Simulation summary

Crystal; Case; Theory; Remark; a-axis high-frequency permittivity ε_∞; bb component of the electronic dielectric tensor; High-frequency relative permittivity parallel to the c axis
anatase TiO2 with 1 S for O in 16 formula units; stress-free, space group P1, the ideal anatase cell's axes a ≤ b; PBEsol on r2SCAN+rVV10 geometries; "this method missed its lab check; functionals give different space groups"; 6.90; 7.27; 6.52
(La, Sc) co-doped Ruddlesden-Popper Sr₅Ti₄O₁₃ (1 La on Sr sites and 1 Sc on Ti sites per 2 formula units); lowest arrangement found, stress-free, space group P1, the ideal Ruddlesden-Popper cell's axes a ≤ b; PBEsol on r2SCAN+rVV10 geometries; this method missed its lab check; 5.64; 5.64; 5.47
rock-salt-structured MgO with Mg-site Zn substitution (2 in 16 f.u.); one quasi-random cell, stress-free, space group Fmmm, pseudocubic axes a ≤ b ≤ c; PBEsol; the same calculation in PBEsol on the r2SCAN+rVV10 structure missed its lab check; 3.38; 3.38; 3.38
Sr₄Hf₃O₁₀ (Ruddlesden-Popper); (001) film at +2% biaxial strain, space group P21/c, the ideal Ruddlesden-Popper cell's axes a ≤ b; LDA; "the same calculation in PBEsol on the r2SCAN+rVV10 structure missed its lab check; the Ruddlesden-Popper cell can't hold tilts that may lower it"; 4.29; 4.29; 4.25